Q: What does r2SCAN give for Ti20Si5B32 (space group P-62m, no. 189)?
A: The average volume per atom is 9.5 A^3/atom.

Q: What does r2SCAN give for the (100) surface of Pb4Ti2Ta2O13 (space group C2221)?
A: The E_vac − E_VBM is 5.73 eV.

Task: estimate the r2SCAN+rVV10, quasi-harmonic to first order result for Nb3SeS3 (space group P63/m, no. 176).
Answer: αV/3 at 300 K (r2SCAN) 8.2 ×10⁻⁶ K⁻¹, average linear thermal expansion coefficient from 300 to 1000 K calculated with r2SCAN 9.0 ×10⁻⁶ K⁻¹, r2SCAN-calculated mean Grüneisen constant at 300 K 1.11 and r2SCAN thermal pressure coefficient at 300 K 2.04 MPa/K

Q: What does r2SCAN give for Rb2Si4O9 (space group P63/m, no. 176)?
A: The density is 3.77 g/cm³, the energy relative to competing phases is 7 meV per atom and the atomisation energy per atom is 5.88 eV/atom.
As measured, Rb2Si4O9 (amorphous) has a density of 2.862 g/cm³.